First-principles data

r2SCAN run on Ni2NbSn (space group Fm-3m) finished: formation energy per atom = -0.2 eV per atom
r2SCAN run on TiCuSi2 (space group I4/mmm) finished: formation energy per atom = -0.3 eV per atom
r2SCAN run on NbMo4Ir5 (space group P4/mmm) finished: formation energy per atom = -0.4 eV per atom
r2SCAN+U run on Sr2CoSnO6 (space group P4/mmm) finished: formation energy per atom = -2.2 eV per atom
r2SCAN run on VMnIr6 (space group P4/mmm) finished: formation energy per atom = -0.4 eV per atom
r2SCAN run on V3Rh3Pd2 (space group Immm) finished: formation energy per atom = -0.3 eV per atom
r2SCAN+rVV10 run on Ba4SbAsO (space group Cmcm) finished: formation energy per atom = -1.8 eV per atom
r2SCAN+rVV10 run on C8H13NO7 (space group P-1) finished: formation energy per atom = -0.6 eV per atom
r2SCAN+rVV10 run on Pb9(ClO4)2F16 (space group R-3) finished: formation energy per atom = -1.9 eV per atom
r2SCAN run on FeCo2Ni (space group Cmme) finished: formation energy per atom = 0.0 eV per atom
r2SCAN run on Pr6Fe13Cd (space group I4/mcm) finished: formation energy per atom = 0.0 eV per atom
r2SCAN run on Zr4RuCu3 (space group P4/mmm) finished: formation energy per atom = -0.2 eV per atom